Calculated properties

compound & symmetry & case & method & remark & isotropic hyperfine interaction with the ²⁹Si nucleus [MHz] & A_dip(²⁹Si) (A∥ = A_iso + 2A_dip) [MHz] \\
\hline
diamond cubic Si & - & S at a substitutional site adjacent to H at an interstitial site (S(Si)–H(i)), charge 0, spin 1/2, about C3v symmetry, nucleus: Si with 1 H at 1.52 Å and 3 Si at 2.33 Å, 4.53 Å from the atom with the most spin & HSE06 & the cell is far too small for this state; the isotropic part lacks core polarization & -31.9 & -0.18 \\
4H-SiC & No. 186 & Mg-on-Si substitution adjacent to an O-on-C substitution (MgSi–OC), 4H polytype, charge -1, spin 1/2, on the hexagonal site of C and the quasi-cubic site of Si, about Cs symmetry, nucleus: Si with 3 C at 1.84 Å, with the most spin & PBEsol on HSE06 geometries & the isotropic part lacks core polarization & -81.2 & -44.3 \\